Computed values

1. Pb₄MgSeS₄ (space group I4/m): r2SCAN energy of mixing ΔE_mix (reference states: Pb₄MgS₅ and Pb₄MgSe₅, both in space group I4) 4.012 meV per atom